Relaxed structures from a DFT study of F on C's site at the C core of the Lomer edge dislocation in SiC (F-43m)

They can include metastable forms and reference structures, such as a clean host or a free molecule. Learned potentials proposed many of the starting structures, and made any amorphous part.

The defect in the dipole's cell (C279FSi280, charge +1), relaxed in r2SCAN:
560
Lattice="15.3561 -15.482 -1.5404 15.3562 15.482 1.5401 0 0 12.3218" pbc="T T T"
Si 15.315 -13.82 0
C 13.915 -12.652 0
C 16.968 -12.724 0
Si 15.748 -9.396 0.001
Si 18.827 -9.442 0.001
Si 12.738 -9.319 0.001
Si 9.725 -9.212 0.001
C 20.432 -8.353 0.002
C 14.277 -8.262 0.002
C 17.314 -8.302 0.002
C 8.183 -8.2 0.001
C 11.267 -8.211 0.001
Si 6.649 -5.16 0
Si 9.725 -5.161 0
Si 12.735 -5.071 0.001
Si 15.735 -4.981 0.007
Si 18.827 -4.948 0.005
Si 21.977 -4.89 0.001
Si 25.136 -4.899 -0.006
C 8.187 -4.177 0
C 5.178 -4.059 0
C 11.197 -4.058 0
C 14.166 -3.902 0.002
C 17.225 -3.842 0.012
C 20.344 -3.789 0.006
C 26.754 -3.796 -0.001
C 23.569 -3.721 -0.01
Si 7.036 -1.039 0
Si 9.335 -1.038 0
Si 4.176 -0.677 0
Si 12.191 -0.675 -0.001
Si 1.126 -0.582 0
Si 15.236 -0.577 -0.004
Si 18.334 -0.508 -0.007
Si 28.735 -0.516 0
Si 21.581 -0.404 -0.008
Si 25.545 -0.371 -0.002
Si 19.31 1.993 1.195
C 15.069 -14.906 1.54
Si 14.074 -11.564 1.541
Si 17.122 -11.631 1.541
C 18.759 -10.56 1.541
C 15.663 -10.488 1.541
C 12.675 -10.374 1.541
Si 8.186 -7.183 1.54
Si 11.271 -7.187 1.541
Si 14.288 -7.193 1.542
Si 17.327 -7.191 1.543
Si 20.438 -7.205 1.542
Si 23.548 -7.213 1.541
C 6.64 -6.177 1.54
C 9.733 -6.177 1.54
C 12.777 -6.117 1.541
C 15.791 -6.076 1.543
C 18.871 -6.071 1.544
C 21.993 -6.04 1.541
Si 8.187 -3.173 1.54
Si 5.25 -3.015 1.54
Si 11.123 -3.015 1.54
Si 14.038 -2.819 1.54
Si 20.283 -2.664 1.542
Si 26.847 -2.673 1.538
Si 23.608 -2.581 1.529
C 6.771 -2.049 1.54
C 9.603 -2.047 1.54
C 3.93 -1.758 1.54
C 12.445 -1.755 1.541
C 15.464 -1.658 1.542
C 21.85 -1.552 1.489
C 28.533 -1.612 1.54
C 25.331 -1.488 1.536
Si 6.231 1.435 1.54
Si 10.13 1.436 1.54
Si 3.047 1.598 1.541
Si 13.305 1.605 1.537
Si 16.368 1.679 1.527
Si 27.652 1.759 1.539
Si 22.25 2.037 1.54
Si 24.84 2.091 1.532
C 8.187 2.408 1.541
C 4.778 2.655 1.541
C 11.587 2.657 1.54
C 14.743 2.766 1.538
C 17.738 2.885 1.514
C 26.388 3.051 1.536
C 23.52 3.3 1.542
Si 6.621 5.943 1.541
Si 9.75 5.944 1.54
Si 12.896 6.042 1.539
Si 15.97 6.101 1.537
Si 18.987 6.171 1.538
Si 21.998 6.274 1.543
C 8.187 7.108 1.541
C 11.298 7.126 1.539
C 14.41 7.183 1.539
C 17.45 7.219 1.539
C 20.458 7.272 1.54
Si 18.996 10.412 1.539
Si 12.914 10.532 1.539
Si 16 10.495 1.539
C 14.518 11.622 1.54
C 17.567 11.576 1.54
Si 17.098 -2.741 1.554
C 18.588 -1.55 1.565
C 20.695 3.02 1.561
Si 15.315 -13.82 3.081
C 13.915 -12.652 3.081
C 16.968 -12.724 3.081
Si 15.748 -9.396 3.081
Si 18.828 -9.443 3.082
Si 12.738 -9.319 3.081
Si 9.725 -9.212 3.079
C 20.433 -8.353 3.082
C 14.277 -8.262 3.081
C 17.314 -8.302 3.082
C 8.183 -8.2 3.078
C 11.266 -8.211 3.08
Si 6.649 -5.16 3.08
Si 9.726 -5.161 3.08
Si 12.735 -5.071 3.081
Si 15.735 -4.985 3.082
Si 18.829 -4.947 3.083
Si 21.984 -4.892 3.082
Si 25.137 -4.901 3.081
C 8.188 -4.176 3.08
C 5.178 -4.059 3.08
C 11.197 -4.058 3.08
C 14.167 -3.902 3.081
C 17.224 -3.849 3.084
C 20.352 -3.781 3.083
C 26.755 -3.795 3.08
C 23.569 -3.721 3.082
Si 7.036 -1.039 3.08
Si 9.334 -1.039 3.08
Si 4.177 -0.676 3.08
Si 12.188 -0.675 3.081
Si 22.101 -0.677 3.082
Si 1.128 -0.582 3.08
Si 15.221 -0.578 3.082
Si 18.177 -0.581 3.102
Si 28.741 -0.516 3.08
Si 25.561 -0.373 3.08
C 5.896 0.377 3.081
C 10.474 0.379 3.081
C 2.799 0.515 3.081
C 13.566 0.524 3.08
C 16.644 0.6 3.081
C 27.335 0.672 3.08
C 22.76 1.024 3.081
C 24.416 1.091 3.079
Si 8.184 3.576 3.081
Si 4.906 3.761 3.081
Si 11.459 3.763 3.08
Si 14.59 3.859 3.08
Si 17.624 3.951 3.082
Si 20.592 4.099 3.082
Si 26.478 4.099 3.08
Si 23.534 4.273 3.079
C 6.595 4.782 3.081
C 9.775 4.782 3.081
C 12.963 4.924 3.08
C 16.048 5.005 3.079
C 19.043 5.105 3.079
C 22.001 5.255 3.08
C 25.063 5.258 3.08
Si 11.299 8.273 3.079
Si 14.403 8.294 3.08
Si 17.442 8.291 3.079
Si 20.457 8.298 3.08
C 9.751 9.435 3.079
C 12.865 9.407 3.08
C 15.943 9.401 3.08
C 18.953 9.364 3.079
Si 14.64 12.724 3.08
Si 17.692 12.662 3.08
C 16.268 13.812 3.08
F 19.417 0.803 3.34
C 15.066 -14.906 4.621
Si 14.074 -11.564 4.622
Si 17.123 -11.631 4.622
C 18.759 -10.56 4.622
C 15.664 -10.488 4.622
C 12.677 -10.373 4.622
Si 8.186 -7.184 4.619
Si 11.271 -7.188 4.62
Si 14.288 -7.194 4.621
Si 17.327 -7.191 4.621
Si 20.438 -7.206 4.623
Si 23.548 -7.213 4.622
C 6.64 -6.177 4.619
C 9.733 -6.178 4.62
C 12.777 -6.118 4.62
C 15.79 -6.077 4.621
C 18.871 -6.072 4.621
C 21.993 -6.04 4.623
Si 8.187 -3.174 4.62
Si 5.25 -3.016 4.62
Si 11.123 -3.016 4.621
Si 14.037 -2.819 4.623
Si 17.093 -2.753 4.623
Si 20.278 -2.67 4.628
Si 26.846 -2.673 4.622
Si 23.605 -2.582 4.635
C 6.771 -2.049 4.62
C 9.603 -2.047 4.621
C 3.93 -1.758 4.621
C 12.444 -1.755 4.62
C 15.463 -1.661 4.622
C 18.575 -1.577 4.62
C 28.533 -1.612 4.62
C 25.329 -1.488 4.625
Si 6.232 1.435 4.621
Si 10.13 1.436 4.621
Si 3.047 1.598 4.621
Si 13.306 1.604 4.624
Si 16.371 1.68 4.635
Si 27.652 1.758 4.622
Si 22.252 2.039 4.621
Si 24.84 2.09 4.628
C 8.187 2.408 4.621
C 4.778 2.655 4.621
C 11.588 2.657 4.621
C 14.744 2.765 4.622
C 17.759 2.867 4.638
C 20.687 3.01 4.597
C 26.388 3.051 4.624
C 23.521 3.3 4.617
Si 6.622 5.943 4.622
Si 9.751 5.944 4.621
Si 12.897 6.042 4.621
Si 15.971 6.1 4.622
Si 18.988 6.17 4.621
Si 21.998 6.273 4.617
C 8.188 7.108 4.622
C 11.299 7.126 4.621
C 14.411 7.183 4.62
C 17.451 7.219 4.62
C 20.458 7.272 4.619
Si 18.997 10.412 4.62
Si 12.915 10.532 4.62
Si 16.001 10.495 4.62
C 14.519 11.622 4.62
C 17.568 11.576 4.62
C 21.841 -1.553 4.675
Si 19.328 1.906 4.84
Si 15.314 -13.82 6.161
C 13.915 -12.652 6.162
C 16.967 -12.724 6.162
Si 15.748 -9.396 6.162
Si 18.827 -9.442 6.162
Si 12.738 -9.318 6.162
Si 9.726 -9.212 6.159
C 20.432 -8.353 6.163
C 14.277 -8.262 6.162
C 17.314 -8.302 6.162
C 8.185 -8.199 6.158
C 11.267 -8.21 6.16
Si 6.649 -5.161 6.16
Si 9.725 -5.162 6.16
Si 12.734 -5.072 6.161
Si 15.733 -4.985 6.161
Si 18.826 -4.952 6.163
Si 21.976 -4.892 6.164
Si 25.136 -4.9 6.168
C 8.187 -4.177 6.16
C 5.178 -4.059 6.16
C 11.196 -4.058 6.161
C 14.165 -3.903 6.161
C 17.221 -3.851 6.161
C 20.344 -3.794 6.162
C 26.754 -3.796 6.162
C 23.569 -3.722 6.173
Si 7.035 -1.039 6.161
Si 9.334 -1.039 6.161
Si 4.176 -0.677 6.161
Si 12.19 -0.675 6.162
Si 1.126 -0.582 6.161
Si 15.235 -0.579 6.166
Si 18.335 -0.513 6.18
Si 28.735 -0.516 6.161
Si 21.574 -0.398 6.169
Si 25.545 -0.371 6.163
C 5.896 0.377 6.161
C 10.474 0.378 6.161
C 2.798 0.515 6.161
C 13.569 0.52 6.162
C 16.65 0.586 6.163
C 19.733 0.684 6.168
C 27.326 0.672 6.161
C 22.722 1.051 6.166
C 24.363 1.06 6.159
Si 8.185 3.576 6.162
Si 4.906 3.761 6.162
Si 11.46 3.763 6.162
Si 14.59 3.86 6.166
Si 17.623 3.954 6.187
Si 20.605 4.101 6.167
Si 26.481 4.101 6.163
Si 23.539 4.276 6.158
C 6.595 4.782 6.162
C 9.776 4.782 6.162
C 12.964 4.924 6.161
C 16.046 5.01 6.166
C 19.048 5.106 6.158
C 22.008 5.26 6.154
C 25.067 5.261 6.158
Si 11.3 8.273 6.162
Si 14.403 8.295 6.161
Si 17.442 8.291 6.16
Si 20.458 8.298 6.159
C 9.751 9.435 6.164
C 12.865 9.407 6.161
C 15.943 9.401 6.16
C 18.953 9.364 6.159
Si 14.64 12.724 6.161
Si 17.692 12.662 6.16
C 16.268 13.812 6.161
C 15.066 -14.906 7.701
Si 14.074 -11.564 7.702
Si 17.122 -11.631 7.702
C 18.758 -10.56 7.702
C 15.664 -10.488 7.702
C 12.676 -10.374 7.702
Si 8.186 -7.185 7.7
Si 11.271 -7.188 7.701
Si 14.288 -7.193 7.702
Si 17.325 -7.191 7.703
Si 20.436 -7.205 7.703
Si 23.546 -7.213 7.704
C 6.641 -6.177 7.7
C 9.733 -6.178 7.701
C 12.776 -6.118 7.701
C 15.789 -6.076 7.702
C 18.867 -6.073 7.704
C 21.99 -6.04 7.704
Si 8.186 -3.174 7.701
Si 5.25 -3.016 7.701
Si 11.122 -3.016 7.701
Si 14.036 -2.82 7.702
Si 17.092 -2.756 7.706
Si 20.257 -2.671 7.701
Si 26.836 -2.671 7.701
Si 23.561 -2.552 7.704
C 6.77 -2.049 7.701
C 9.602 -2.048 7.701
C 3.929 -1.758 7.701
C 12.443 -1.756 7.702
C 15.461 -1.666 7.703
C 18.557 -1.609 7.704
C 28.529 -1.612 7.701
C 21.774 -1.492 7.707
C 25.318 -1.485 7.702
Si 6.232 1.435 7.702
Si 10.133 1.436 7.702
Si 3.046 1.598 7.702
Si 13.316 1.602 7.702
Si 16.399 1.672 7.708
Si 19.42 1.774 7.721
Si 27.65 1.757 7.701
Si 22.252 2.076 7.705
Si 24.833 2.081 7.702
C 8.187 2.408 7.702
C 4.778 2.655 7.702
C 11.59 2.656 7.702
C 14.754 2.763 7.702
C 17.8 2.841 7.704
C 20.698 3.045 7.701
C 26.384 3.046 7.701
C 23.538 3.314 7.7
Si 6.621 5.943 7.702
Si 9.751 5.944 7.702
Si 12.897 6.043 7.702
Si 15.971 6.102 7.704
Si 18.991 6.17 7.7
Si 22.001 6.274 7.699
C 8.188 7.108 7.703
C 11.299 7.126 7.702
C 14.41 7.185 7.702
C 17.452 7.22 7.699
C 20.461 7.274 7.699
Si 18.997 10.412 7.7
Si 12.914 10.533 7.701
Si 16.001 10.496 7.7
C 14.518 11.622 7.701
C 17.568 11.576 7.7
Si 15.314 -13.82 9.241
C 13.915 -12.652 9.242
C 16.967 -12.724 9.242
Si 15.748 -9.395 9.243
Si 18.827 -9.442 9.243
Si 12.739 -9.318 9.241
Si 9.727 -9.211 9.242
C 20.431 -8.353 9.243
C 14.278 -8.261 9.243
C 17.313 -8.301 9.243
C 8.186 -8.198 9.242
C 11.268 -8.21 9.242
Si 6.649 -5.161 9.241
Si 9.724 -5.162 9.241
Si 12.733 -5.072 9.242
Si 15.731 -4.986 9.244
Si 18.821 -4.949 9.244
Si 21.969 -4.886 9.243
Si 25.127 -4.891 9.242
C 8.187 -4.177 9.241
C 5.178 -4.059 9.241
C 11.195 -4.059 9.242
C 14.163 -3.904 9.243
C 17.215 -3.855 9.246
C 20.339 -3.791 9.245
C 26.749 -3.793 9.241
C 23.549 -3.703 9.242
Si 7.036 -1.039 9.241
Si 9.335 -1.039 9.241
Si 4.176 -0.677 9.241
Si 12.192 -0.675 9.242
Si 1.125 -0.582 9.241
Si 15.242 -0.58 9.242
Si 18.343 -0.516 9.245
Si 28.734 -0.516 9.241
Si 21.56 -0.379 9.241
Si 25.54 -0.37 9.241
C 5.896 0.377 9.242
C 10.475 0.378 9.242
C 2.797 0.515 9.242
C 13.571 0.519 9.242
C 16.657 0.582 9.242
C 19.752 0.672 9.239
C 27.325 0.671 9.241
C 22.724 1.059 9.241
C 24.362 1.064 9.241
Si 8.185 3.576 9.242
Si 4.905 3.761 9.242
Si 11.461 3.763 9.241
Si 14.597 3.858 9.24
Si 17.64 3.935 9.236
Si 20.608 4.107 9.237
Si 26.479 4.099 9.241
Si 23.542 4.282 9.241
C 6.595 4.782 9.242
C 9.776 4.782 9.242
C 12.966 4.923 9.241
C 16.056 5.004 9.239
C 19.05 5.11 9.239
C 22.013 5.268 9.239
C 25.07 5.265 9.241
Si 11.298 8.273 9.243
Si 14.401 8.297 9.24
Si 17.443 8.292 9.239
Si 20.459 8.298 9.239
C 9.75 9.434 9.246
C 12.862 9.409 9.241
C 15.942 9.402 9.24
C 18.954 9.364 9.24
Si 14.637 12.724 9.241
Si 17.691 12.662 9.241
C 16.267 13.812 9.241
Si 19.42 1.781 10.749
C 15.066 -14.906 10.782
Si 14.074 -11.563 10.782
Si 17.122 -11.631 10.782
C 18.758 -10.56 10.783
C 15.664 -10.488 10.783
C 12.677 -10.372 10.781
Si 8.186 -7.184 10.783
Si 11.271 -7.188 10.783
Si 14.288 -7.192 10.784
Si 17.326 -7.19 10.784
Si 20.436 -7.205 10.784
Si 23.546 -7.213 10.781
C 6.64 -6.178 10.782
C 9.733 -6.178 10.782
C 12.777 -6.118 10.783
C 15.79 -6.074 10.787
C 18.868 -6.071 10.786
C 21.99 -6.039 10.783
Si 8.186 -3.174 10.781
Si 5.25 -3.016 10.781
Si 11.122 -3.016 10.781
Si 14.037 -2.819 10.783
Si 17.093 -2.754 10.784
Si 20.257 -2.669 10.788
Si 26.837 -2.671 10.782
Si 23.563 -2.552 10.78
C 6.77 -2.049 10.781
C 9.602 -2.048 10.782
C 3.929 -1.758 10.782
C 12.443 -1.756 10.782
C 15.462 -1.665 10.783
C 18.558 -1.606 10.789
C 28.529 -1.612 10.782
C 21.777 -1.492 10.776
C 25.319 -1.485 10.781
Si 6.232 1.435 10.782
Si 10.133 1.436 10.781
Si 3.046 1.598 10.782
Si 13.315 1.603 10.78
Si 16.397 1.674 10.774
Si 27.65 1.757 10.781
Si 22.253 2.076 10.776
Si 24.833 2.081 10.781
C 8.187 2.408 10.782
C 4.778 2.655 10.782
C 11.59 2.657 10.781
C 14.753 2.763 10.78
C 17.797 2.844 10.771
C 20.7 3.047 10.775
C 26.384 3.046 10.782
C 23.537 3.314 10.782
Si 6.621 5.943 10.783
Si 9.751 5.943 10.782
Si 12.897 6.042 10.78
Si 15.968 6.105 10.772
Si 18.991 6.173 10.776
Si 22.002 6.276 10.778
C 8.187 7.107 10.783
C 11.299 7.125 10.781
C 14.409 7.186 10.778
C 17.451 7.221 10.779
C 20.461 7.274 10.781
Si 18.996 10.412 10.781
Si 12.911 10.534 10.781
Si 15.999 10.496 10.781
C 14.516 11.622 10.781
C 17.567 11.576 10.781
C 5.896 0.377 12.322
C 10.475 0.378 12.322
C 2.798 0.515 12.322
C 13.57 0.52 12.321
C 16.652 0.589 12.321
C 19.741 0.678 12.305
C 27.327 0.672 12.322
C 22.722 1.05 12.316
C 24.363 1.061 12.323
Si 8.184 3.576 12.322
Si 4.905 3.761 12.323
Si 11.459 3.763 12.321
Si 14.588 3.86 12.315
Si 17.614 3.966 12.281
Si 20.608 4.111 12.303
Si 26.481 4.101 12.319
Si 23.54 4.277 12.324
C 6.595 4.781 12.323
C 9.775 4.782 12.322
C 12.963 4.924 12.32
C 16.04 5.017 12.31
C 19.046 5.109 12.319
C 22.012 5.266 12.324
C 25.067 5.262 12.324
Si 11.299 8.273 12.32
Si 14.402 8.295 12.32
Si 17.442 8.291 12.32
Si 20.458 8.298 12.321
C 9.75 9.434 12.318
C 12.863 9.407 12.321
C 15.942 9.401 12.321
C 18.953 9.364 12.321
Si 14.637 12.724 12.322
Si 17.691 12.662 12.321
C 16.267 13.812 12.322
